DFT results

According to DFT (PBEsol), tetragonal yttrium tantalate (P-4m2) (at 10 gigapascals) (remark: doubtful) has a CBM effective mass of 0.88 mₑ.